formula  symmetry  case  measured  functional  remark  result
Pb2HfZrO6  I4mm, No. 107  at 5 GPa  -  HSE06  -  computed energy gap 3.22 eV
Sc3AlN4  R-3m, No. 166  -  -  MACE-MPA-0 (machine-learned potential)  -  Voigt–Reuss–Hill shear modulus 148.6 GPa; Young's modulus (Voigt–Reuss–Hill average) 361.8 GPa; elastic stiffness constant C11 426.4 GPa; elastic stiffness constant C12 123.5 GPa; elastic stiffness constant C13 87.32 GPa; elastic stiffness constant C33 471.6 GPa
4H-SnS2  -  -  SnS2 (P-3m1): formation enthalpy -36.7 kcal/mol (298 K)  SevenNet-l3i5 (machine-learned potential)  doubtful: it includes the strain energy of another functional's geometry  ΔH_f -0.36 eV atom⁻¹
TiOHCl  Pmm2, No. 25  -  -  r²SCAN  doubtful  volume 13.0 Å3/atom